DFT results

compound; symmetry; method; distance to the next valence band of its spin [eV]
orthorhombic NaZnCo2F8; Cmmm, no. 65; r2SCAN+U; 0.90
hexagonal delafossite AgFeO2; -; r2SCAN+U; 0.00
orthorhombic Rb2MnCrS4; Fddd, no. 70; r2SCAN+rVV10; 0.00
orthorhombic Rb2AgCoO4; Amm2, no. 38; r2SCAN+U; 0.23